{"compound": "Fe1 Pd1 Pt2", "space_group": "P4/mmm, #123", "method": "DFT-LDA", "remark": "not the ground state", "magnetic moment [μB per atom]": 0.8}
{"compound": "Cl2 F4 K2 Ti1", "space_group": "C2/m, #12", "method": "GGA-PBEsol", "remark": "doubtful", "reciprocal of the direction-averaged inverse hole effective mass [m0]": 5.521}
{"compound": "Al9 Nb2 Ti1", "space_group": "Fmmm, #69", "method": "GGA-PBEsol", "minimum optical phonon frequency ω_min at the Γ point (imaginary modes negative) [1/cm]": 126.9, "electron-phonon coupling parameter": 0.141, "mean free path of electrons at 300 K [nm]": 14.63}
{"compound": "MgAgAs-type TiPtGe", "system": "+1.5% equibiaxial strain in (110)", "method": "SCAN+rVV10", "calculated direct band gap [eV]": 1.905}
{"compound": "Ag1 Cd2 Zr1", "space_group": "P4/mmm, #123", "system": "lattice parameters set to ZrAgIn2 values", "method": "TM", "mean density of states in a window of roughly ±0.2 eV centred on E_F [states/eV per atom]": 1.006, "avg. Fermi velocity v_F [10⁵ m/s]": 3.468}
{"compound": "Cd1 F2 H2 O2 Zn1", "space_group": "Pm, #6", "method": "r²SCAN", "calculated density [g/cm3]": 5.089, "average nearest-neighbor distance [angstrom]": 1.457, "a [angstrom]": 4.728, "unit-cell parameter b [angstrom]": 3.256, "lattice parameter c [angstrom]": 5.295, "∠(a, c) of the conventional cell [degrees]": 90.31}
{"compound": "Br4 I2 K2 Te1", "space_group": "I4/m, #87", "method": "HSE", "remark": "without LO-TO splitting", "highest optical phonon frequency at Γ [1/cm]": 177}
{"compound": "KInSe", "space_group": "Cmcm", "system": "on the lattice of KAuSe", "method": "r2SCAN+SOC", "mean density of states in a window of roughly ±0.2 eV centred on E_F [states/eV per atom]": 0.340}
{"compound": "BaSr3SiGe3", "space_group": "Pmm2", "method": "MS-PBEl", "calculated band gap [eV]": 0.0}
{"compound": "B4 Nb3", "space_group": "Immm, #71", "system": "-2.4% biaxial strain parallel to (100), zero out-of-plane strain", "method": "r²SCAN", "mean density of states in a window of roughly ±0.2 eV centred on E_F [states/eV per atom]": 0.259, "strain energy per atom [meV/atom]": 28.05, "half-trace of the in-plane stress tensor (compression negative) [GPa]": -19.00}
{"compound": "SnGe3C2", "space_group": "P3m1", "system": "at 5 GPa", "method": "r²SCAN", "a [angstrom]": 3.551, "lattice parameter c [angstrom]": 8.924, "calculated density [g/cm3]": 6.144, "average nearest-neighbor distance [angstrom]": 2.025, "minimum first-shell distance around Ge [angstrom]": 1.952, "distance from germanium to the furthest atom in its first coordination sphere [angstrom]": 2.133}
{"compound": "Si7C", "space_group": "P-4m2", "system": "+1% biaxial strain in the (001) plane", "method": "WC", "mean density of states in a window of roughly ±0.2 eV centred on E_F [states/eV per atom]": 0.045}
{"compound": "Al1 In1 Y2", "space_group": "Amm2, #38", "method": "r²SCAN", "calculated band gap [eV]": 0.0}
{"compound": "Al1 As2 In4 P3", "space_group": "R3m, #160", "method": "SCAN+rVV10", "remark": "doubtful: it includes the strain energy of another functional's geometry", "E_form [eV/atom]": -0.4}
{"compound": "Br1 Cl3 Sb4 Se4", "space_group": "P3m1, #156", "system": "uniaxially strained by -1.2% along [1-100]", "method": "r2SCAN+D3(BJ)", "calculated band gap [eV]": 1.1}
{"compound": "In1 Mg1 Pd1 Ru1", "space_group": "F-43m, #216", "system": "-2.4% equibiaxial strain in (111)", "method": "HSE", "remark": "without LO-TO splitting", "highest optical phonon frequency at Γ [1/cm]": 306}